[SCC-DFTB (tight binding)] hexagonal diamond Si [P63/mmc], Ag substituting for Si, 1 in 48 (remark: doubtful: the moment doesn't fit the electron count, so bands are partly filled on this k-mesh): total magnetic moment per cell = 1.25 μB, maximum site-projected spin moment = 0.350 μB
[PBEsol+D3] B-type Lu2O3, point defect P_O (site 2 of 5), 1 in 18: total magnetic moment per cell = 1 μB, maximum site-projected spin moment = 0.429 μB
[Hartree-Fock] Mn2Cl2BrI [Cm], point defect Ag_Mn (next to 3 Br and 3 Cl), 1 in 8: total magnetic moment per cell = 4 μB, maximum site-projected spin moment = 4.772 μB
[r²SCAN+rVV10] MnCrO4 [Cmcm], point defect In_Cr, 1 in 6 (remark: not the ground state): total magnetic moment per cell = 27 μB, maximum site-projected spin moment = 3.638 μB
[PBEsol] Ge2N2O [Cm], point defect Ir_Ge, 1 in 12 (remark: doubtful: it relaxed to a cell whose proportions differ from the given one's by over 8%): total magnetic moment per cell = 1 μB, maximum site-projected spin moment = 0.384 μB
[MS-PBEl] Al2Ga3P2As3 [Cm], point defect Al_As⁰ (next to 3 Al and 1 Ga), 30-atom cell: total magnetic moment per cell = 2 μB, maximum site-projected spin moment = 0.159 μB
[optB88-vdW] AgNCO [P21/m], point defect As_O, 1 in 8: total magnetic moment per cell = 1 μB, maximum site-projected spin moment = 0.383 μB
[r²SCAN+rVV10] Ga4SeS3 [P-6m2], Ge substituting for Ga (site 4 of 4), 1 in 24 (remark: doubtful): total magnetic moment per cell = 0.250 μB, maximum site-projected spin moment = 0.047 μB
[PBEsol] CaSrNI [R3m], point defect Bi_Ca, 1 in 7: total magnetic moment per cell = 1 μB, maximum site-projected spin moment = 0.092 μB
[GAM] MnPbAg2Cl6 [R-3], point defect V_Ag⁰, 30-atom cell: total magnetic moment per cell = 14 μB, maximum site-projected spin moment = 4.505 μB
[PBEsol] Zn5Mg3S7Se [P3m1], point defect V_Mg⁰ (site 1 of 3), 48-atom cell (remark: doubtful: the moment doesn't fit the electron count, so bands are partly filled on this k-mesh): total magnetic moment per cell = 0.636 μB, maximum site-projected spin moment = 0.127 μB
[r²SCAN+rVV10] double perovskite ReCoBa2O6, point defect Tc_Re, 1 in 4 (remark: not the ground state): total magnetic moment per cell = 14 μB, maximum site-projected spin moment = 2.702 μB
[HSE06] NiTiBaAs2 [I-4m2], point defect Ni_Ti⁰, 25-atom cell (remark: doubtful): total magnetic moment per cell = 4 μB
[r2SCAN] FeNaK2O3 [Cmme], point defect F_O (next to 1 Fe), 1 in 12: total magnetic moment per cell = 1 μB, maximum site-projected spin moment = 3.679 μB
[AK13] AlGa3P2As2 [Amm2], point defect As_i⁰, 32-atom cell: total magnetic moment per cell = 1 μB, maximum site-projected spin moment = 0.233 μB
[r²SCAN+rVV10] Li2RhO2F [P-3m1], neutral F vacancy, 54-atom cell: total magnetic moment per cell = 1 μB, maximum site-projected spin moment = 0.094 μB